At the r²SCAN level, Zr5Al3C in P63/mcm shows a resistivity ρ at 300 K of 100.0 μΩ cm.